Simulation summary

## monolayer InSe on Ru(10-11)
r2SCAN+rVV10 with HSE06 band edges results
remark: the sheet didn't stay whole; this method failed a lab check: a barrier's change between two contacts, against spectra
n-type Schottky barrier height: 1.02 eV
p-type Schottky barrier height: 1.39 eV

## B6P (10-11) (R-3m) covered by RbPrSe2 (10-14) (R-3m)
r2SCAN+rVV10 with HSE06 band edges results
remark: 4f levels left out
VBO (RbPrSe2 relative to B6P): 0.0531 eV
CBO (RbPrSe2 relative to B6P): -0.635 eV